Calculated properties

HSE06+D3 run on CO2 (Pbcn), at 8 GPa finished: lowest optical phonon at the zone centre (negative if imaginary) = -33.57 cm⁻¹
MACE-MPA-0 (machine-learned potential) run on TiTaRe3 (Fmm2) finished: lowest optical phonon at the zone centre (negative if imaginary) = 44.90 cm⁻¹
PET-OMat-S (machine-learned potential) run on Pd2NiSn (P4/nmm) finished: lowest optical phonon at the zone centre (negative if imaginary) = 73.28 cm⁻¹
MACE-MPA-0 (machine-learned potential) run on Y2TiAg6 (P6/mmm) finished: lowest optical phonon at the zone centre (negative if imaginary) = 50.99 cm⁻¹
DFT-PBEsol run on CoPd2Zn (P4mm) finished: lowest optical phonon at the zone centre (negative if imaginary) = 115.2 cm⁻¹
rigid-ion Morse (force field) run on BaCa5ZrO8 (Immm) finished: lowest optical phonon at the zone centre (negative if imaginary) = 72.00 cm⁻¹
PET-OMat-S (machine-learned potential) run on YBiTe (P4/nmm) finished: lowest optical phonon at the zone centre (negative if imaginary) = 42.61 cm⁻¹
DFT-PBEsol run on PbCdSn2Se4 (P2/m) finished: lowest optical phonon at the zone centre (negative if imaginary) = 33.49 cm⁻¹
r2SCAN+rVV10 run on C5H10N2NiO8 (P-1), 4 GPa finished: lowest optical phonon at the zone centre (negative if imaginary) = 62.08 cm⁻¹
PET-OMat-S (machine-learned potential) run on Fe4Al3Ge (P4/mmm) finished: lowest optical phonon at the zone centre (negative if imaginary) = 115.2 cm⁻¹
PET-MAD-S 1.6 (machine-learned potential) run on ordered Ca0.2Sr0.8O (C2/m) finished: lowest optical phonon at the zone centre (negative if imaginary) = 105.5 cm⁻¹
SevenNet-l3i5 (machine-learned potential) run on V6CoPd (Pm-3) finished: lowest optical phonon at the zone centre (negative if imaginary) = 145.0 cm⁻¹
DFT-PBEsol run on MnFePdNi5 (Amm2) finished: lowest optical phonon at the zone centre (negative if imaginary) = 140.8 cm⁻¹
rigid-ion Morse (force field) run on Sr3NiO4 (R-3c) finished: lowest optical phonon at the zone centre (negative if imaginary) = -36.10 cm⁻¹
DFT-PBEsol run on ordered Cd0.2Hg0.8Se (I-4) finished: lowest optical phonon at the zone centre (negative if imaginary) = 24.98 cm⁻¹
DFT-HSE06 run on Ti2Cu2GeSiSb2 (P-4m2) finished: lowest optical phonon at the zone centre (negative if imaginary) = 86.34 cm⁻¹
PET-OMAD-S (machine-learned potential) run on CsBaP (F-43m) finished: lowest optical phonon at the zone centre (negative if imaginary) = 74.54 cm⁻¹
SevenNet-0+D3(BJ) (machine-learned potential) run on NaLaZr2O6 (R3) finished: lowest optical phonon at the zone centre (negative if imaginary) = 104.1 cm⁻¹
DFT-PBEsol run on UReB3 (P63/mmc), +1.2% biaxial strain in the (0001) plane finished: lowest optical phonon at the zone centre (negative if imaginary) = 123.1 cm⁻¹
PET-OMat-S (machine-learned potential) run on V2Au3Zn (P4/mmm) (remark: not the ground state) finished: lowest optical phonon at the zone centre (negative if imaginary) = 52.95 cm⁻¹
MACE-MPA-0 (machine-learned potential) run on AgCuSe2 (P21/c) finished: lowest optical phonon at the zone centre (negative if imaginary) = 32.47 cm⁻¹
EAM (force field) run on FePd6Ni (P4/mmm) finished: lowest optical phonon at the zone centre (negative if imaginary) = 97.91 cm⁻¹
PET-MAD-S 1.6 (machine-learned potential) run on WMo4Si3 (I4/mcm) finished: lowest optical phonon at the zone centre (negative if imaginary) = 109.8 cm⁻¹
DFT-r2SCAN run on Li2CdMg (F-43m) finished: lowest optical phonon at the zone centre (negative if imaginary) = 158.3 cm⁻¹